Computed values

Compound & System & Theory & Cu-Cl distance at the transition state (a bond that the reaction forms) [Å] & Cu-Cl distance at the transition state (a bond that the reaction breaks, shortest of 4) [Å] & Cu-Cl distance at the transition state (a bond that the reaction breaks, longest of 4) [Å] & Lower bound on the transition state's imaginary frequency [cm-1] \\
\hline
Cu(100) with 1.0 Cl per nm² on its terrace & etch step *Cu + *Cl → CuCl(g) (the Cu is an adatom, and takes Cl from the terrace), 1.01 nm² cell & r²SCAN+rVV10 & 2.56 & 2.43 & 2.89 & 58 \\